Computed values

According to DFT (LDA), the GaSe-type In2SeTe bilayer (upper layer Te-In-In-Se, lower layer Se-In-In-Te, from the bottom) sliding from AbbA BccB to AbbA CaaC stacking (stacking notation starts at the bottom, capitals mark anions) (remark: not checked against measurements) has a 2D elastic constant C11 of one layer of 52.5 N/m and a 2D elastic constant C12 of one layer of 14.0 N/m.